Simulation summary

Calculations on Zr2Si on 4H-SiC(000-1) with r2SCAN meta-GGA yield an interface energy of 1.66 J/m2.
Calculations on Fm-3m Al(111) on P2/c InTaO4(110) with r2SCAN+rVV10 (remark: this method failed a lab check: work of separation) yield a work of separation of 1.42 J/m2.
With r2SCAN+rVV10, we obtain for Ag(001) in contact with SrMoO₄(001) a film–substrate separation of 2.38 Å.
With r2SCAN meta-GGA, we obtain for PtSi(001)/Si(001) interface with Al substituted for Si (0.84×10¹⁴ atoms/cm²) (remark: an idealized interface; this method failed its lab check) an impurity energy at the interface relative to the Si interior of -2.02 eV, an interface segregation energy with respect to a bulk-like site in PtSi of 0.13 eV and a ΔE for impurity transfer (bulk Si → bulk PtSi) of -2.14 eV.
With r2SCAN+rVV10, we obtain for a Cr₂AlC(0001) (P6₃/mmc)/Mo₃Ge(110) (Pm3̄n) stack a work of separation of 5.03 J/m2, a shortest nearest-neighbour distance across the interface of 2.22 Å and a contact potential difference Φ(Cr₂AlC) − Φ(Mo₃Ge) of 0.75 eV.
Calculations on Pt(001) in contact with ZrSiO₄(100) with r2SCAN+rVV10 yield a film–substrate separation of 1.88 Å.
Calculations on VPt₃ on an InP(110) substrate with r2SCAN with HSE06 band edges (remark: this method failed its lab check) yield a Schottky barrier to the conduction band of 0.35 eV and a Schottky barrier to the valence band of 0.99 eV.
Calculations on an InGaO₃(0001) (P6₃/mmc)/Bi₂O₂Se(112) (I4/mmm) stack with r2SCAN+rVV10 yield a work of separation of 0.99 J/m2, a shortest nearest-neighbour distance across the interface of 1.88 Å and an interfacial dipole energy of 0.78 eV.
Calculations on Ca on a 4H-SiC(0001) substrate with r2SCAN with HSE06 band edges (remark: this method failed its lab check) yield a Schottky barrier to the conduction band of 1.00 eV and a Schottky barrier to the valence band of 2.14 eV.
Calculations on Fm-3m Al(111) on Fm-3m Na2Se(111) with r2SCAN+rVV10 (remark: this method failed a lab check: work of separation) yield a work of separation of 0.37 J/m2.
With r2SCAN with HSE06 band edges, we obtain for crystalline TiZr/a-HfO₂, with 2 interfacial O atoms per nm² (remark: a learned potential made the glass; doubtful) a Schottky barrier to the valence band of 4.463 eV.
With r2SCAN+rVV10 with HSE06 band edges, we obtain for the PbTi₃O₇(100) (P2₁/m)/LiI(110) (Fm3̄m) heterointerface a VBO (PbTi₃O₇ − LiI) of -0.27 eV and a CBO (PbTi₃O₇ − LiI) of -1.95 eV.
Calculations on the NbC(100)/single-layer SnS₂ contact with r2SCAN+rVV10 with HSE06 band edges (remark: the sheet didn't stay whole; this method failed a lab check: a barrier's change between two contacts, against spectra) yield a Schottky barrier to the conduction band of 0.103 eV and a Schottky barrier to the valence band of 2.36 eV.
With r2SCAN with HSE06 band edges, we obtain for NbIr on ZnO(0001) (remark: this method failed its lab check) a Schottky barrier to the conduction band of -0.73 eV and a Schottky barrier to the valence band of 3.23 eV.
With r2SCAN with hybrid band edges, we obtain for the 4H-SiC–a-Sn₀.₆Sc₀.₄O₁.₈ interface (remark: a learned potential made the glass) a hole injection barrier of 1.993 eV.
Calculations on the Sn₀.₀₆₂₅Si₀.₉₃₇₅/Ge₀.₁₂₅Si₀.₈₇₅ interface, strained to Si (110) with HSE06 + SOC yield a CBO (Ge0.125Si0.875 − Sn0.0625Si0.9375) of 0.105 eV, a VBO (Sn0.0625Si0.9375 − Ge0.125Si0.875) of 0.132 eV, a calculated Eg(Si₀.₉₃₇₅Sn₀.₀₆₂₅) of 0.778 eV and a calculated Eg(Si₀.₈₇₅Ge₀.₁₂₅) of 1.016 eV.